Calculated properties

When IrSb3S6 (space group P21/m) (at 300 K) is calculated with r2SCAN+rVV10, the a-axis lattice thermal conductivity is 0.82 W/m-K, the κL,b is 5.7 W/m-K and the κL along c is 0.52 W/m-K. We ran r2SCAN+rVV10 on AlInSrTe4 (space group P4/nbm) (for T = 300 K) and found that its phonon thermal conductivity (κph) is 1.8 W/m-K, its isotopically pure κph is 1.8 W/m-K, its κ_lat (grain size 100 nm) is 1.2 W/m-K, its thermal diffusivity α (lattice only) is 1.6 mm²/s, its CV/V is 1.14 MJ/(m³ K) and its mode-heat-capacity-weighted average anharmonic linewidth as a percentage of frequency is 1.5. We ran r2SCAN+rVV10 on AgAlSnTe4 (space group I-4) (at 600 K) and found that its phonon thermal conductivity (κph) is 1.0 W/m-K, its isotopically pure κph is 1.0 W/m-K, its κ_lat (grain size 100 nm) is 0.74 W/m-K, its thermal diffusivity α (lattice only) is 0.80 mm²/s, its CV/V is 1.24 MJ/(m³ K) and its mode-heat-capacity-weighted average anharmonic linewidth as a percentage of frequency is 4.5. We ran r2SCAN+rVV10 on InLaTe2 (space group Amm2) (for T = 300 K) and found that its a-axis lattice thermal conductivity is 1.5 W/m-K, its κL,b is 1.7 W/m-K and its κL along c is 0.81 W/m-K. We ran r2SCAN on Y6RuO12 (space group R-3) (at 600 K) and found that its a-axis lattice thermal conductivity is 1.8 W/m-K, its κL,b is 1.8 W/m-K and its κL along c is 2.1 W/m-K. We ran r2SCAN on NbSr2N3 (space group C2/c) (for T = 300 K) and found that its a-axis lattice thermal conductivity is 2.5 W/m-K, its κL,b is 2.1 W/m-K and its κL along c is 2.1 W/m-K. When CrCuSe2 (space group R3m) (for T = 300 K) is calculated with r2SCAN, the a-axis lattice thermal conductivity is 3.1 W/m-K, the κL,b is 3.1 W/m-K and the κL along c is 2.4 W/m-K. When Cs2TiGe3O9 (space group P63/m) (at 300 K) is calculated with r2SCAN, the phonon thermal conductivity (κph) is 2.0 W/m-K, the isotopically pure κph is 2.0 W/m-K, the κ_lat (grain size 100 nm) is 1.6 W/m-K, the thermal diffusivity α (lattice only) is 1.0 mm²/s, the CV/V is 2.01 MJ/(m³ K) and the mode-heat-capacity-weighted average anharmonic linewidth as a percentage of frequency is 2.9. We ran r2SCAN on BeP2O6 (space group P21/c) (for T = 300 K) and found that its a-axis lattice thermal conductivity is 3.3 W/m-K, its κL,b is 3.5 W/m-K and its κL along c is 4.9 W/m-K. When ZnNiGaO4 (space group C2/c) (at 300 K) is calculated with r2SCAN+U, the a-axis lattice thermal conductivity is 25 W/m-K, the κL,b is 24 W/m-K and the κL along c is 24 W/m-K. We ran r2SCAN+U on Mn2Na4O5 (space group Fddd) (for T = 600 K) and found that its phonon thermal conductivity (κph) is 4.5 W/m-K, its isotopically pure κph is 4.5 W/m-K, its κ_lat (grain size 100 nm) is 3.8 W/m-K, its thermal diffusivity α (lattice only) is 1.4 mm²/s, its CV/V is 3.28 MJ/(m³ K) and its mode-heat-capacity-weighted average anharmonic linewidth as a percentage of frequency is 4.3. We ran r2SCAN+rVV10 on Tl2CdSnS4 (space group I-42m) (at 300 K) and found that its phonon thermal conductivity (κph) is 0.70 W/m-K, its isotopically pure κph is 0.71 W/m-K, its κ_lat (grain size 100 nm) is 0.67 W/m-K, its thermal diffusivity α (lattice only) is 0.46 mm²/s, its CV/V is 1.54 MJ/(m³ K) and its mode-heat-capacity-weighted average anharmonic linewidth as a percentage of frequency is 7.1. We ran r2SCAN+U on orthorhombic LuFeO3 (space group Pnma) (at 600 K) and found that its a-axis lattice thermal conductivity is 2.6 W/m-K, its κL,b is 2.4 W/m-K and its κL along c is 2.5 W/m-K. When SnMnTl2Te4 (space group I-42m) (for T = 300 K) is calculated with r2SCAN+rVV10, the phonon thermal conductivity (κph) is 0.40 W/m-K, the isotopically pure κph is 0.41 W/m-K, the κ_lat (grain size 100 nm) is 0.35 W/m-K, the thermal diffusivity α (lattice only) is 0.32 mm²/s, the CV/V is 1.27 MJ/(m³ K) and the mode-heat-capacity-weighted average anharmonic linewidth as a percentage of frequency is 7.6. When VHoO4 (space group I41/a) (for T = 600 K) is calculated with r2SCAN, the phonon thermal conductivity (κph) is 3.5 W/m-K, the isotopically pure κph is 3.5 W/m-K, the κ_lat (grain size 100 nm) is 2.9 W/m-K, the thermal diffusivity α (lattice only) is 1.1 mm²/s, the CV/V is 3.25 MJ/(m³ K) and the mode-heat-capacity-weighted average anharmonic linewidth as a percentage of frequency is 3.6. When ZnMg2F6 (space group Pnnm) (for T = 300 K) is calculated with r2SCAN, the phonon thermal conductivity (κph) is 6.8 W/m-K, the isotopically pure κph is 6.9 W/m-K, the κ_lat (grain size 100 nm) is 5.0 W/m-K, the thermal diffusivity α (lattice only) is 2.3 mm²/s, the CV/V is 2.98 MJ/(m³ K) and the mode-heat-capacity-weighted average anharmonic linewidth as a percentage of frequency is 2.0. We ran r2SCAN on Al4GaAgS8 (space group P-42m) (for T = 300 K) and found that its phonon thermal conductivity (κph) is 3.5 W/m-K, its isotopically pure κph is 3.6 W/m-K, its κ_lat (grain size 100 nm) is 2.6 W/m-K, its thermal diffusivity α (lattice only) is 2.2 mm²/s, its CV/V is 1.64 MJ/(m³ K) and its mode-heat-capacity-weighted average anharmonic linewidth as a percentage of frequency is 1.7. We ran r2SCAN on AlYSr2S5 (space group Cmc21) (for T = 600 K) and found that its a-axis lattice thermal conductivity is 2.1 W/m-K, its κL,b is 0.73 W/m-K and its κL along c is 0.88 W/m-K. When Ba4CoNbO8 (space group Cmmm) (at 600 K) is calculated with r2SCAN+U, the a-axis lattice thermal conductivity is 2.4 W/m-K, the κL,b is 2.0 W/m-K and the κL along c is 2.3 W/m-K. When Y4O4S3 (space group Amm2) (for T = 300 K) is calculated with r2SCAN, the phonon thermal conductivity (κph) is 7.0 W/m-K, the isotopically pure κph is 7.0 W/m-K, the κ_lat (grain size 100 nm) is 5.0 W/m-K, the thermal diffusivity α (lattice only) is 3.4 mm²/s, the CV/V is 2.06 MJ/(m³ K) and the mode-heat-capacity-weighted average anharmonic linewidth as a percentage of frequency is 1.4. We ran r2SCAN+rVV10 on Tl2B2Se7 (space group C2/c) (at 600 K) and found that its phonon thermal conductivity (κph) is 0.36 W/m-K, its isotopically pure κph is 0.36 W/m-K, its κ_lat (grain size 100 nm) is 0.34 W/m-K, its thermal diffusivity α (lattice only) is 0.23 mm²/s, its CV/V is 1.56 MJ/(m³ K) and its mode-heat-capacity-weighted average anharmonic linewidth as a percentage of frequency is 7.2. When NbLuCa2O6 (space group P21/c) (for T = 600 K) is calculated with r2SCAN, the a-axis lattice thermal conductivity is 1.8 W/m-K, the κL,b is 1.8 W/m-K and the κL along c is 1.9 W/m-K. We ran r2SCAN on Sc2C (space group P-3m1) (for T = 600 K) (remark: metallic, and in good metals electrons carry most of the heat; the lattice part leaves out scattering by electrons, so may be too high) and found that its phonon thermal conductivity (κph) is 12 W/m-K, its isotopically pure κph is 12 W/m-K, its κ_lat (grain size 100 nm) is 8.9 W/m-K, its thermal diffusivity α (lattice only) is 5.7 mm²/s, its CV/V is 2.18 MJ/(m³ K) and its mode-heat-capacity-weighted average anharmonic linewidth as a percentage of frequency is 2.6. When wurtzite BeSe (for T = 300 K) is calculated with r2SCAN, the phonon thermal conductivity (κph) is 81 W/m-K, the isotopically pure κph is 190 W/m-K, the κ_lat (grain size 100 nm) is 32 W/m-K, the thermal diffusivity α (lattice only) is 42 mm²/s, the CV/V is 1.91 MJ/(m³ K) and the mode-heat-capacity-weighted average anharmonic linewidth as a percentage of frequency is 0.21. We ran r2SCAN+rVV10 on AgLaCaTe2Se (space group Cmcm) (for T = 300 K) and found that its phonon thermal conductivity (κph) is 0.89 W/m-K, its isotopically pure κph is 0.89 W/m-K, its κ_lat (grain size 100 nm) is 0.74 W/m-K, its thermal diffusivity α (lattice only) is 0.64 mm²/s, its CV/V is 1.39 MJ/(m³ K) and its mode-heat-capacity-weighted average anharmonic linewidth as a percentage of frequency is 4.0. When SnMg2SiN4 (space group I-42m) (for T = 300 K) is calculated with r2SCAN, the a-axis lattice thermal conductivity is 53 W/m-K, the κL,b is 53 W/m-K and the κL along c is 42 W/m-K. We ran r2SCAN on ZrSrTeO6 (space group P312) (for T = 300 K) and found that its phonon thermal conductivity (κph) is 5.2 W/m-K, its isotopically pure κph is 5.2 W/m-K, its κ_lat (grain size 100 nm) is 3.7 W/m-K, its thermal diffusivity α (lattice only) is 2.5 mm²/s, its CV/V is 2.10 MJ/(m³ K) and its mode-heat-capacity-weighted average anharmonic linewidth as a percentage of frequency is 1.5. When GaNdBaO4 (space group P212121) (for T = 600 K) is calculated with r2SCAN, the phonon thermal conductivity (κph) is 1.6 W/m-K, the isotopically pure κph is 1.6 W/m-K, the κ_lat (grain size 100 nm) is 1.4 W/m-K, the thermal diffusivity α (lattice only) is 0.62 mm²/s, the CV/V is 2.65 MJ/(m³ K) and the mode-heat-capacity-weighted average anharmonic linewidth as a percentage of frequency is 6.0. We ran r2SCAN+rVV10 on Sr2Ba2P2O (space group I4/mmm) (for T = 300 K) and found that its phonon thermal conductivity (κph) is 2.0 W/m-K, its isotopically pure κph is 2.0 W/m-K, its κ_lat (grain size 100 nm) is 1.4 W/m-K, its thermal diffusivity α (lattice only) is 1.4 mm²/s, its CV/V is 1.39 MJ/(m³ K) and its mode-heat-capacity-weighted average anharmonic linewidth as a percentage of frequency is 5.5. We ran r2SCAN+U on MnSnTeO6 (space group P-31c) (at 600 K) and found that its a-axis lattice thermal conductivity is 4.4 W/m-K, its κL,b is 4.4 W/m-K and its κL along c is 2.5 W/m-K. We ran r2SCAN on Mg3B7O13F boracite (for T = 300 K) and found that its a-axis lattice thermal conductivity is 15 W/m-K, its κL,b is 15 W/m-K and its κL along c is 16 W/m-K. We ran r2SCAN+U on VNbMnO6 (space group Cm) (for T = 300 K) and found that its phonon thermal conductivity (κph) is 2.4 W/m-K, its isotopically pure κph is 2.4 W/m-K, its κ_lat (grain size 100 nm) is 2.1 W/m-K, its thermal diffusivity α (lattice only) is 0.92 mm²/s, its CV/V is 2.60 MJ/(m³ K) and its mode-heat-capacity-weighted average anharmonic linewidth as a percentage of frequency is 5.2.